Simulation summary

Crystal; Space group; System; Theory; Remark; Workfunction [eV]
orthorhombic RuAl2; #70; (001)-oriented surface, 11.0 Å slab; TASK; -; 4.1
cubic Co2ZnSi; #225; (110)-oriented surface, 5.9 Å slab; DFT-r2SCAN; -; 4.9
orthorhombic V4NiGa; #65; (100)-oriented surface, 7.8 Å slab; HISS+SOC; -; 4.3
tetragonal ScCoFeGe2; #119; (100)-oriented surface, 3.9 Å slab; DFT-r2SCAN; doubtful; 4.4
tetragonal Fe3Pt2Pd; #123; (101)-oriented surface, 10.4 Å slab; HISS; -; 4.3
orthorhombic Co3Si; #63; (010)-oriented surface, 11.0 Å slab; DFT-r2SCAN; -; 4.8
orthorhombic Ta4Ga2N; #55; (100)-oriented surface, 10.8 Å slab; HSE12s; -; 4.4
YPt2Al; P63/mmc; (10-10) surface, 3.7 Å film; MVS; -; 3.3
monoclinic In3Se2S2; #12; (001)-oriented surface, 13.3 Å slab; MS-B86bl; -; 4.5
K2PdNiH6; P-3m1; (11-20) surface, 11.2 Å film; DFT-PBEsol; -; 2.4
Fe3Ni; R-3m; (0001) surface, 4.0 Å film; r²SCAN+rVV10; -; 3.9
BaMnFeP2; -; (100) film, about 8 Å thick, with V for the outermost Mn; vdW-DF2; -; 3.4